First-principles data

Task: estimate the r2SCAN on HSE06 geometries result for a defect pair of phosphorus incorporated on the nitrogen sublattice and iron incorporated on the gallium sublattice in α-gallium nitride (charge 0, spin 5/2, about C3v symmetry, nucleus: Ga with 3 N at 1.93 to 1.94 Å and 1 P at 2.22 Å, 3.69 Å from the atom with the most spin, mean of 3 alike).
Answer: CQ(⁶⁹Ga) 2.03 MHz and spin density integrated over the atom's Voronoi cell 0.022 electrons

Task: estimate the HSE06 ΔSCF result for an O atom (bonded to 2 Si at 1.61 to 1.62 Å with an angle of 130°; 4.6 Å from the defect's centre; 1.6 Å into the amorphous SiO2 from the interface) at an O vacancy (charge 0; 0.2 Å into the amorphous SiO2 from the interface) in a stack of SiO2/Si3N4 (remark: atoms' shifts narrowly missed their lab check; one small model of the interface).
Answer: O 1s chemical shift from the average binding energy in the bulk-like region of the amorphous SiO2 in the absence of the defect -0.39 eV